| crystal | symmetry | case | functional | remark | result |
|---|---|---|---|---|---|
| hexagonal GaN | - | P–vacancy defect pair (P_N–V_Ga) | HSE06 hybrid DFT | P_N–v_Ga(0) can rearrange into a lower defect; P_N–v_Ga can rearrange into a lower defect | (0/1-) acceptor level above the valence band 1.23 eV; (0/1-) acceptor level below the conduction band 1.97 eV |
| Hf3ZrO8 | P1 | Nd on Zr's site | r²SCAN with HSE06 band edges | - | non-4f unpaired-electron count for net charge +1 0.00; non-4f unpaired-electron count for net charge 0 1; non-4f unpaired-electron count for net charge -1 0.00 |